Computed values

Li₂Cr₂O₇·2H₂O in C2/c by DFT (r2SCAN) => Cr 3d PDOS per atom integrated over occupied states 3.9, VBM-referenced center of mass of the occupied Cr 3d partial DOS -3.49 eV, O 2p PDOS per atom integrated over occupied states 4.8, VBM-referenced center of mass of the occupied O 2p partial DOS -2.21 eV, H 1s PDOS per atom integrated over occupied states 0.3, VBM-referenced center of mass of the occupied H 1s partial DOS -6.20 eV